Calculations on thermal atomic layer deposition of Mo on Mo(110) using MoCl$_{5}$, O$_{2}$ and NH$_{3}$, pulsed in that order (doses: 10 Pa for 2 s then 100 Pa for 10 s then 100 Pa for 10 s, with 5 s purges) with a mean-field microkinetic model on rev-vdW-DF2 (worse than guessing on published processes) (remark: this model missed its lab check; saturation is unsure, as dense layers rebuild the surface; no growth of Mo, with solid MoO2 favoured; that may be false, as this functional puts deposition too far uphill) yield a net Mo gain per ALD cycle at a substrate temperature of 100 °C of 0.00 atoms/nm², a net Mo gain per ALD cycle at a substrate temperature of 200 °C of 0.00 atoms/nm², a net Mo gain per ALD cycle at a substrate temperature of 300 °C of 0.00 atoms/nm² and a net Mo gain per ALD cycle at a substrate temperature of 400 °C of 0.00 atoms/nm².